{"formula": "monoclinic HfSi2O6 (100)", "sg": "C2/c", "xc": "r²SCAN", "surface energy γ [J m-2]": 1.1}
{"formula": "tetragonal (CO2)(SO2F2)", "sg": "P-421m", "case": "(101) face", "xc": "r2SCAN+rVV10", "surface energy γ [J m-2]": 0.1}
{"formula": "S phase (MgCuAl2)", "case": "(010) face", "xc": "r²SCAN", "surface energy γ [J m-2]": 1.1}
{"formula": "cubic Pb2AlTaO6 (211)", "sg": "Fm-3m", "xc": "r²SCAN", "surface energy γ [J m-2]": 1.0}
{"formula": "aragonite-type NdBO3 (011)", "xc": "r²SCAN", "surface energy γ [J m-2]": 0.9}
{"formula": "Ca2La3Ge3", "sg": "P63/mcm", "case": "(0001) surface", "xc": "GGA-PBEsol", "surface energy γ [J m-2]": 0.8}
{"formula": "monoclinic ordered Ba1.5Sr0.5C3 (210)", "sg": "P21", "xc": "r2SCAN+rVV10", "surface energy γ [J m-2]": 0.6}
{"formula": "trigonal Ni2IrGa3 (10-13)", "sg": "P-3m1", "case": "spin-unpolarized", "xc": "r²SCAN", "surface energy γ [J m-2]": 1.2}
{"formula": "Hf2TaO2N3", "sg": "Cmcm", "case": "(110) surface", "xc": "r²SCAN", "surface energy γ [J m-2]": 1.1}
{"formula": "AcCl3", "sg": "P63/m", "case": "(21-30) surface", "xc": "r2SCAN+rVV10", "surface energy γ [J m-2]": 0.3}
{"formula": "pyroxene-type BiGaO3 (010)", "xc": "r²SCAN", "surface energy γ [J m-2]": 0.6}
{"formula": "monoclinic Ag2HgI4 (001)", "sg": "P2/m", "xc": "r2SCAN+rVV10", "surface energy γ [J m-2]": 0.1}
{"formula": "cubic LiLaCuAl (111)", "sg": "F-43m", "xc": "r²SCAN", "surface energy γ [J m-2]": 1.0}
{"formula": "triclinic Cu2BeSiTe3Se (111)", "sg": "P1", "xc": "r²SCAN", "remark": "may be polar", "surface energy γ [J m-2]": 0.4}
{"formula": "trigonal Ti2SnB3 (0001)", "sg": "P-3m1", "xc": "r²SCAN", "surface energy γ [J m-2]": 0.4}
{"formula": "trigonal Zr6Ni7Sn6 (10-13)", "sg": "P3m1", "case": "spin-unpolarized", "xc": "r²SCAN", "surface energy γ [J m-2]": 1.9}